Simulation summary

| formula | symmetry | system | functional | E<sub>vac</sub> − E<sub>CBM</sub> [eV] |
|---|---|---|---|---|
| Cs2PtH4 | P42/mnm | (100) surface, 15.2 Å film | HSE12s | 0.99 |
| SrCuAs (strontium copper arsenide) | P-6m2 | (11-20) surface plane, 10.4 Å thick film | PBEsol | 2.82 |